First-principles data

formula & symmetry & system & method & result & observed \\
\hline
HfRhGe & P-62m & - & DFT-r2SCAN & formation energy -0.93 eV per atom & - \\
Mg4CdTe5 & I-4 & gap: HSE06, wavelength: 589, thickness: 500 & r2SCAN with independent particles and HSE06's gap & spread of the onset of absorption between polarisations 0.00 eV; absorption coefficient at 589 nm 0.00 per μm; limiting solar efficiency of a film 500 nm thick 4.7 %; electronic permittivity by independent particles 5.47; Abbe number 10.3 & - \\
Sr7W4O19 & C2/m & interstitial S atom (S_i) & the study of a defect (r2SCAN, against HSE06's band edges) & defect's formation energy in mid-gap, under the growth that favours it 1.02 eV; interstitial's formation energy in mid-gap, from its element 0.12 eV & - \\
Lu2UO6 & Immm & - & DFT-r2SCAN & magnetic moment 0.00 μB per atom & - \\
CrCuAl & P4/nmm & - & DFT-r2SCAN & mean energy of a set of vacancies 0.75 eV & - \\
perovskite CdVO3 & Pnma & - & DFT-r2SCAN & bulk modulus 210 GPa & - \\
Ru2NbAl & Fm-3m & (210) surface & r2SCAN+rVV10 & surface energy 3.43 J/m² & - \\
Bi-I & - & - & HSE06 with spin-orbit coupling & calculated band gap 0.00 eV & smallest direct gap 0.01 eV (semimetal, gap at L point, approximate) \\
BiMoO4 & Pnna & - & DFT-r2SCAN & density 7.55 g/cm³; energy above competing phases 54 meV/atom; cohesive energy 4.99 eV/atom; states at Fermi level 0.27 per eV per atom & - \\
La2Si3O9 & P6_3/m & - & DD-r2SCANH with spin-orbit coupling & calculated band gap 7.87 eV & - \\
LaAlH6 & R-3m & - & DFT-r2SCAN & magnetic moment 0.00 μB per atom & - \\
Nb3Te & Pm-3n & interstitial O atom (O_i) & DFT-PBEsol & binding energy of one added O atom 2.19 eV; volume that one added O atom takes up 13.4 Å³; change of the cell's net moment with one O atom added 0.00 μB & - \\